r2SCAN meta-GGA run on YHfGa6 in P4/mmm finished: ρλ along the worst axis = 14.8 ×10⁻¹⁶ Ω m²
r2SCAN meta-GGA run on GaSnO2 in R-3m finished: ρλ along the worst axis = 187 ×10⁻¹⁶ Ω m²
r2SCAN meta-GGA run on Ca₄Ni₂Ga₃ in C2/m finished: ρλ along the worst axis = 31.4 ×10⁻¹⁶ Ω m²
r2SCAN meta-GGA run on Cr₅B₂P in I4/mcm finished: ρλ along the worst axis = 15.9 ×10⁻¹⁶ Ω m², transport spin polarization Pt = -20 %
r2SCAN meta-GGA run on ScAu in P21/m finished: ρλ along the worst axis = 18.7 ×10⁻¹⁶ Ω m²
r2SCAN meta-GGA run on Ba2Au3AlSn4 in P-4m2 finished: ρλ along the worst axis = 46.1 ×10⁻¹⁶ Ω m²
r2SCAN meta-GGA run on Sc₂Ti₃Zn₂ in R3m finished: ρλ along the worst axis = 34.2 ×10⁻¹⁶ Ω m², transport spin polarization Pt = -16 %
r2SCAN meta-GGA run on Mg₃Cu₅ in P4/mmm finished: ρλ along the worst axis = 9.46 ×10⁻¹⁶ Ω m²
r2SCAN meta-GGA run on Mg₂MnPd₃ in C2/m finished: ρλ along the worst axis = 22.3 ×10⁻¹⁶ Ω m²
r2SCAN+rVV10 run on Y8GeBi3Te4 in R-3m finished: ρλ along the worst axis = 23.5 ×10⁻¹⁶ Ω m²
r2SCAN meta-GGA run on BaCaGa4 in Imm2 finished: ρλ along the worst axis = 58.6 ×10⁻¹⁶ Ω m²
r2SCAN meta-GGA run on CaZn3 in R-3m finished: ρλ along the worst axis = 14.6 ×10⁻¹⁶ Ω m²
r2SCAN meta-GGA run on Sc₅Sb₄S in I4/mmm finished: ρλ along the worst axis = 60.5 ×10⁻¹⁶ Ω m²
r2SCAN meta-GGA run on CaLaAu2 in P21/m finished: ρλ along the worst axis = 23.5 ×10⁻¹⁶ Ω m²
r2SCAN meta-GGA run on Y₂MgSn₂ in Immm finished: ρλ along the worst axis = 41.1 ×10⁻¹⁶ Ω m², transport spin polarization Pt = -3 %
r2SCAN meta-GGA run on Y2Ni3PtP4 in P-4m2 finished: ρλ along the worst axis = 31.0 ×10⁻¹⁶ Ω m²